Computed values

Q: What does DFT-r2SCAN give for calcium platinum germanide (Ca<sub>2</sub>PtGe) (No. 38)?
A: The Pt-site V<sub>zz</sub> is -39.2 ×10²¹ V/m², the asymmetry parameter η of the Pt EFG tensor is 0.00 and the asymmetry parameter η of the Ge EFG tensor is 0.51.

Task: estimate the r2SCAN + spin-orbit coupling result for intermetallic NiPt<sub>5</sub>Cu<sub>6</sub> (No. 71).
Answer: orbital moment μ<sub>L</sub> of Ni for spins parallel to the c axis 0.038 μ_B and orbital magnetic moment of nickel with spins along the a axis 0.042 μ_B